{"formula": "Cs2AuAs", "sg": "Cmcm, no. 63", "xc": "WC", "calculated band gap [eV]": 0.8}
{"formula": "RbNa2AgO2", "sg": "Pnnm", "xc": "MACE-MPA-0 (machine-learned potential)", "bulk modulus [GPa]": 33}